Simulation summary

At the DFT (r2SCAN) level, an extra O atom in amorphous TiSi (mean over cells, most stable site half filled in equilibrium with ideal triplet O2 gas) (remark: not checked against measurements; a site's energy may be too low, if the glass itself settled; a most stable site has a host atom moved to another place, and a lower one may have been missed; a learned potential made the glass) shows a gas pressure at 25 °C as log₁₀(p/bar) of -127.9, a gas pressure at 100 °C as log₁₀(p/bar) of -100.3 and a gas pressure at 400 °C as log₁₀(p/bar) of -51.5.